Calculated properties

compound	symmetry	case	theory	remark	result
Al4N3F3	C2, no. 5	under biaxial strain of -2% in the (001) plane	r²SCAN	-	directionally averaged hole effective mass (harmonic mean) 1.812 m₀; strain energy per atom 9.710 meV per atom; mean in-plane normal stress in the tension-positive convention -8.013 GPa
Th2N2S	I4/mmm, no. 139	-	DFT-LDA	doubtful	electron band mass 0.40 m₀
PtCoNi2Si4	Pm, no. 6	-	revPBE	-	E_f -0.52 eV per atom
PtSiCSn	P3m1, no. 156	under 3 GPa	GGA-PBE	-	volume 16.3 Å³ per atom